HSE06 run on gallium phosphide, sulfur substituting for phosphorus paired with the gallium vacancy, charge 0, spin 1, about C3v symmetry, nucleus: P with 4 Ga at 2.36 to 2.38 Å, 3.93 Å from the atom with the most spin, mean of 6 alike (remark: the isotropic part lacks core polarization) finished: principal ³¹P hyperfine value (smallest in size) = 5.97 MHz, principal ³¹P hyperfine value (middle in size) = 6.30 MHz, principal ³¹P hyperfine value (largest in size) = 30.3 MHz